DFT results

r2SCAN+rVV10 run on β-Si3N4(0001) with 6.0 NH2 and 6.0 NH per nm², Si atom (in Cl4Si2; bonded to Cl and Si, and to 2 N of the surface) of the adsorbed product of the step N-H* + N-Si(SiCl3)Cl2* → (N)2Si(SiCl3)Cl* + HCl (earlier: Si2Cl6 binds at N-H and loses Cl as HCl; SiCl3 = trichlorosilyl), coverage 0.67 per nm² (remark: the product may have lower forms) finished: bond length d(Si-Cl) = 2.10 angstrom, d(Si–Si) = 2.35 angstrom, min. Si-N bond length (to surface) = 1.70 angstrom, d_max(Si–N) to the surface = 1.73 angstrom, height above the topmost non-hydrogen atom of the adsorbate-free surface = 0.2 angstrom
binary-encounter-Bethe (BEB) theory on Hartree-Fock orbitals with an ωB97M-V threshold run on gaseous SnH3(OiPr), name: trihydrido(isopropoxo)tin (remark: not checked against measurements) finished: peak electron-impact total ionization cross section (TICS) = 14.3 Å², electron energy at the ionization cross section maximum = 74 eV
ωB97M-V/C-PCM//B3LYP-D4 run on F⁻ attack on a Sn(OH)3-OSn(OH)3 cluster representing SnO2 with Sn–O bond rupture in aqueous medium, 4 extra explicit H2O, [etchant] = 1 M, incoming ligand coordinates to the metal first (remark: this method missed its lab check; includes the metal's uptake of water; the metal may hold too few waters; forms with a further bridge, which can be much lower, were left out) finished: product-complex free energy at 25 °C, referenced to the free reactants = -103.2 kJ mol⁻¹
harmonic transition-state theory on r2SCAN+rVV10//rev-vdW-DF2 run on CoH(PF3)3* → Co(PF3)3* + H* on Al/Co-terminated CoAl(110) (remark: the same calculation in rev-vdW-DF2 missed its lab check on barriers; the program warned about an electronic state; the slab's lower magnetic state isn't used; a reactant or product has no intact minimum) finished: log10 of the site-normalized backward rate constant in s⁻¹ at unit coverages, 300 °C = 8.1
HSE06 run on H-for-Se substitution in a freestanding 2H-phase MoSe2 monolayer (remark: such sites, shapes and spins missed their lab check) finished: μ_spin, net, at charge -1 = 2 μB, nearest-neighbour H–Mo distance in charge state -1 = 2.04 angstrom, Bader charge of the H atom in charge state -1 = -0.40 e
PBEsol run on alpha-quartz SiO2 (P3221), interstitial Ge, in the lowest form on its migration path (remark: not checked against measurements) finished: algebraically smallest eigenvalue of Pij, the elastic dipole tensor, in the +2 charge state with EF at the valence-band edge (positive if the crystal expands) = -0.1 eV, intermediate principal component of the defect elastic dipole in charge state +2, Fermi energy at the valence-band maximum, positive for a defect that expands the host = 1.0 eV, highest principal component of the elastic dipole tensor, P_max (charge state +2, Fermi level at the valence band maximum, positive for expansion of the host) = 5.9 eV
scalar-relativistic MP2 run on an isolated pair of neutral Sc and Cu atoms, lowest electronic state found, relative to the separate atoms (remark: not checked against measurements; less sure, as one determinant describes the pair poorly) finished: E_int at R = 1.5 Å = 6.525 eV
RPBE + harmonic transition-state theory on rescaled r2SCAN geometries and vibrations run on additional Cl atom in a-Ta4N5, average over simulation cells, without tunneling correction (remark: not checked against measurements; a most stable site has a host atom moved to another place, and a lower one may have been missed; the glass itself settled at a site, which makes this unsure; an unconverged hop may be higher; leaves out a cell with no converged saddle; for H in metallic glasses such barriers are mostly above the measured ones; a learned potential made the glass; may be off by several orders of magnitude) finished: log₁₀(D/m² s⁻¹) at 25 °C = -61.8, log₁₀(D/m² s⁻¹) at 100 °C = -50.7, log₁₀(D/m² s⁻¹) at 400 °C = -31.1
r2SCAN+rVV10 run on one Li atom on suspended single-layer 1H-MoS2 with one O substituting for S on the upper side (remark: not checked against measurements) finished: Ea for penetration of the sheet from above, from the landing site = 4.99 eV, crossing barrier from the lower face to the upper face, with the landed adatom as initial state = 4.57 eV
HSE06 on r2SCAN geometries run on amorphous In-Ga-Zn oxide (In:Ga:Zn = 3:1:2), Ga atom (bonded to 5 O at 1.86 to 2.28 Å), defect-free, quenched sample 2 (remark: such values missed their lab check; a learned potential made the glass) finished: C_Q (e²qQ/h) of ⁷¹Ga = -17.8 MHz
PBE0-D3(BJ) run on gas-phase reaction Si(NMe2)3(iPr-amd) → Si(NMe2)3 + iPr-amd, iPr-amd: N,N'-diisopropylacetamidinato finished: d_min(Si-N) to the leaving ligand in the reactant = 1.754 angstrom, maximum Si–N bond distance to the dissociating ligand in the undissociated reactant = 3.902 angstrom, total Mayer-Wiberg bond order to the leaving ligand = 0.79, compliance-based force constant of the bond that breaks = 350 N/m, Bader charge of the leaving ligand in the reactant = -0.80 e, electronic bond dissociation energy without fragment relaxation = 436 kJ mol⁻¹
HSE06 on r2SCAN geometries run on a-InGaZnO4 (low density, 5.24 g/cc), H atom (neighbours Ga at 1.63 Å (which has 3 O), Zn at 1.84 Å (4 O); nearest O at 2.48 and 2.50 Å) at an O vacancy holding one H (charge -1; as H on metal; the missing O was bonded to 1 In, 1 Ga and 1 Zn; nearest metals In at 1.5 Å, Ga at 1.7 Å, Zn at 1.9 Å, Zn at 3.4 Å and Zn at 3.4 Å) (remark: such values missed their lab check, which had only other elements; a learned potential made the glass; metals trap two of the electrons, and in HSE06 such forms are almost never as stable as charge +1) finished: electric quadrupole coupling constant C_Q of the ²H nucleus = 0.048 MHz, asymmetry ηQ of the quadrupole coupling tensor = 0.56
transition-state theory on optB88-vdW//r2SCAN+rVV10 run on clean (110) facet of Mo, MoOF4 adsorbed on a full inhibitor layer of aniline (bound by aniline → C6H6N* + ½ H2; 2.6 per nm²), less one molecule per cell,, A = 1.54 nm², P = 10 Pa (remark: not checked against measurements; with estimated vibrations) finished: log10(θ) at adsorption-desorption equilibrium for the intact molecule, 400 °C, reactions ignored = 0.0
HSE06 on r2SCAN geometries run on In2O3:Si (Ia-3, [Si] = 9.5×10²⁰ cm⁻³, 3.12% of In sites), neutral dopant in a periodic supercell, site coordinated by 6 O, undoped r2SCAN lattice parameters, site symmetry -3, without SOC (remark: not checked against measurements) finished: computed undoped host band gap = 2.587 eV
DD-PBE0 on HSE06 geometries run on monoclinic HfO2 (P21/c), interstitial O next to interstitial O, charge +1, spin 1/2, about C1 symmetry, nucleus: O with 3 Hf at 2.07 to 2.13 Å and 1 O at 2.20 Å, 2.2 Å from the atom with the most spin finished: ¹⁷O Fermi contact term = -31.4 MHz, axial component of the ¹⁷O hyperfine tensor, (A∥ − A_iso)/2 = -30.7 MHz, oxygen-17 quadrupole coupling constant (QCC) = -1.73 MHz, integrated spin magnetization in the atom's Voronoi volume = 0.180 electrons
r2SCAN + transition-state theory with r2SCAN vibrations run on vacancy left by removing one Al atom from the Al-terminated (111) surface of CsCl-type RuAl, unreconstructed, termination with the lowest surface energy (remark: this method missed its lab check on pure metals' adatoms; this ideal face wouldn't be stable in equilibrium; uses lower magnetic states in which it wasn't relaxed) finished: log10 of the defect diffusion coefficient in cm²/s at 300 °C = -11.9, log10(δD_s / cm³ s⁻¹) at 100 °C, stoichiometric crystal = -32.0, log10(δD_s / cm³ s⁻¹) at 300 °C, stoichiometric crystal = -24.8, log10(δD_s / cm³ s⁻¹) at 400 °C, stoichiometric crystal = -22.8
ωB97M-V/SMD//B3LYP-D4 with no outer waters run on aqueous [Ge(C2H3O2)(C2H4O2)(OH)3], trigonal bipyramidal, singlet, ligand bound by 2 carboxyl O, protonated at carboxyl O; ligand, in any protonation state: acetate finished: IAO partial charge of Ge = 1.74 e, total IAO charge on coordinated C2H3O2 = -0.52 e, total IAO charge on coordinated C2H4O2 = 0.12 e, mean IAO charge of the hydroxo ligands = -0.45 e, net atomic charge of the most positive H from IAO population analysis = 0.415 e
a collision-limit estimate on PBE0-D3(BJ) run on gas-phase reaction PMe2(NEt2) → PMe2 + NEt2 (remark: not checked against measurements) finished: log₁₀ of the upper-bound high-pressure-limit rate coefficient in s⁻¹ at 200 °C = -10.1, log₁₀ of the upper-bound high-pressure-limit rate coefficient in s⁻¹ at 300 °C = -4.9, log₁₀ of the upper-bound high-pressure-limit rate coefficient in s⁻¹ at 400 °C = -1.2
r2SCAN+rVV10//rev-vdW-DF2 run on Ru(CH3)(CO)2(ads) → Ru(CO)2(ads) + CH3(ads) on Ru(0001) (remark: the same calculation in rev-vdW-DF2 missed its lab check; no saddle, as the path falls straight to the products) finished: barrier along the proposed path, relative to the adsorbed reactant = 0.65 eV
r2SCAN run on Y/Nb-codoped ZrO2 in the antipolar Pbca phase, 6.25 cation% Y and 6.25 cation% Nb, fully relaxed, single Zr28Y2Nb2O64 SQS (remark: not checked against measurements) finished: relative energy with respect to the ferroelectric Pca2_1 phase = -8.6 meV per formula unit
LDA run on zinc blende AlN with Cr on 8.33% of the cation sites, stress-free, one quasi-random Al44Cr4N48 cell (remark: not checked against measurements) finished: unit-cell parameter a = 4.349 angstrom
PBE0-D3(BJ)//ωB97X-D3(BJ) run on gas-phase dissociation Mo(NtBu)(OH)2 → Mo(OH)2 + NtBu (remark: not checked against measurements; a ground state's spin is unsure) finished: ΔE_diss(0 K) = 4.52 eV
HSE06 run on substitutional Ta on the W site of freestanding single-layer Janus WSSe (2H phase) (remark: such values missed their lab check) finished: trap level Et − Ev (-1/0) = 0.61 eV, trap depth Ec − Et (-1/0) = 1.63 eV, vacuum-referenced (0/-1) charge transition level = -5.21 eV
PBEsol on r2SCAN geometries run on CoSi2 (Fm-3m), W impurity, chemical potentials bounded by the elemental phases or spontaneous vacancy formation, competing compounds not considered (remark: the same calculation in r2SCAN missed its lab check; this route is in doubt) finished: equilibrium activation energy for diffusion by the Co vacancy mechanism, relative to its most stable site (Co-rich limit) = 6.98 eV, equilibrium activation energy Q for diffusion via Co vacancies in the Si-rich limit, measured from its lowest-energy site = 3.08 eV
B2GP-PLYP-D3(BJ)//ωB97X-D3(BJ) run on unimolecular decomposition of MoHCl3(g) to MoCl3(g) and H(g) (remark: not checked against measurements) finished: ΔE_diss(0 K) = 2.38 eV
HSE06 on r2SCAN geometries run on amorphous phase of In-Ga-Zn-O with 2:2:1 cation stoichiometry, O atom (bonded to 1 In and 2 Ga; 2.80 Å from the defect) at interstitial H (charge -1; as a hydroxyl; nearest metals Ga at 2.4 Å, In at 2.6 Å, In at 2.6 Å, In at 2.6 Å and In at 2.9 Å) (remark: such values missed their lab check; a learned potential made the glass; it may ionize in a larger cell; metals trap two of the electrons, and in HSE06 such forms are almost never as stable as charge +1) finished: ¹⁷O quadrupolar coupling constant C_Q = 4.98 MHz
r2SCAN+rVV10 run on H-covered Ge(110) surface, apart from the reacting sites, reaction CH3* + H* → CH4(g) (recombinative desorption) at two bonded surface atoms (Ge-CH3 and Ge-H), 1.36 nm² surface cell (remark: the surface rearranged as it relaxed) finished: transition-state interatomic distance of the C–H bond made in the reaction = 1.56 angstrom, d(Ge–C) at the TS (bond cleaved) = 2.19 angstrom, d(Ge–H) at the TS (bond cleaved) = 1.95 angstrom, lower bound on the imaginary vibrational wavenumber of the transition state = 1236 cm^-1
PBEsol run on perovskite-type BaTiO3, (001) thin film with in-plane lattice fixed to that of SrRuO3, P4mm structure, pseudocubic frame with a ≤ b (remark: not checked against measurements) finished: mean Ti polar displacement along the a axis = 0.000 angstrom, polar displacement parallel to b averaged over titanium sites = 0.000 angstrom, avg. Ti polar shift ∥ c = 0.201 angstrom
HSE06 band edges on the r2SCAN+rVV10 line-up run on short-circuited RuO2(100)/Hf0.5Zr0.5O2(001)/RuO2(100) capacitor with a polar Pca2_1 film and O-terminated electrodes, 8 cation planes thick, ordered alloy, rutile RuO2 strained to fit the film, abrupt single-domain model, polarization counted from cubic fluorite (remark: this method missed its lab check; sensitive to spin; the film became distorted at an interface) finished: electron Schottky barrier height with polarization pointing away from the interface = 4.16 eV, EC − EF at the interface that the polarisation points towards = 2.54 eV, hole Schottky barrier height with polarization pointing away from the interface = 1.58 eV, φBp at the interface where P points from the film into the electrode = 3.20 eV
B2GP-PLYP-D3(BJ)//ωB97X-D3(BJ) run on the gas-phase dissociative ionization e⁻ + AlCl2(NEt2) → AlCl2 + NEt2⁺ (rearranged) + 2 e⁻ (remark: not checked against measurements) finished: thermochemical reaction threshold ΔE(0 K) = 9.05 eV
r2SCAN+rVV10 run on CoCl2(10-14) slab, top Co atom (originally bonded to 5 Cl) carrying 2 acac (the surface has 2 Cl fewer), 1.49 nm² surface cell finished: Bader partial charge on the cobalt atom = 1.34 e, net Bader charge of all ligands = -1.28 e, Δz of the Co atom (positive outward) = 0.40 angstrom, bond length from the Co atom to its nearest bonded surface atom = 2.41 angstrom, remaining back-bond count of the Co atom to the surface = 3
PBEsol run on L12 ScGa3 (Pm-3m) (remark: not checked against measurements) finished: (ħω_p)² = 49.2 eV²